[DFT-PBEsol] ScNbC2(11-20) surface (#194), film 6.4 angstroms in thickness: density of states within about 0.2 eV of the Fermi level = 0.385 states/eV per atom
[WC] TiPtSi2 (Pmn21), (100) surface, 4.0 Å film: density of states within about 0.2 eV of the Fermi level = 0.567 states/eV per atom
[PET-OMAD-S (machine-learned potential)] Bi3Se3O (#176), neutral bismuth-site vacancy, 28 atoms per supercell, pure elements as reference: defect formation energy = 0.02 eV
[hybrid DFT (HSE06)] LaMoO4 (C2/c), (010) surface, 5.7 Å film (remark: doubtful: it includes the strain energy of another functional's geometry): surface energy = 0.80 J/m²
[r2SCAN+D3(BJ)-ATM] Ag8In(100) surface (#139), film 8.7 angstroms in thickness: surface energy = 1.24 J/m²
[hybrid DFT (HSE06)] InVO4-V, germanium substitutional on indium, sublattice concentration 1/4: lattice constant a = 4.685 Å, lattice constant b = 5.751 Å, lattice constant c = 4.839 Å, mean distance from the doped site to its 6 nearest neighbours = 2.089 Å, change in volume per atom = -0.384 %
[EAM (force field)] ZrTi2Pt9 (#164): volume = 16.1 Å³ per atom
[mBEEF] Ti5Pt3 (Cmmm), Pd substituting for Pt (next to 4 Pt and 8 Ti), 1 in 12: density of states within about 0.4 eV of the Fermi level = 1.158 states/eV per atom
[PBEsol+DMFT] double perovskite In2MnNiO6: calculated band gap = 2.72 eV
[WC] Ca5LaN4(010) surface (#12), film 5.4 angstroms in thickness (remark: doubtful: it includes the strain energy of another functional's geometry): surface energy = 1.31 J/m²
[hybrid DFT (HSE06)] PtCu5 (#123): volume = 12.6 Å³ per atom
[DFT (r2SCAN)] delta-WN: lattice constant a = 2.854 Å, lattice constant c = 2.887 Å [expt.: a = 2.893, c = 2.826 Å (delta, hexagonal)]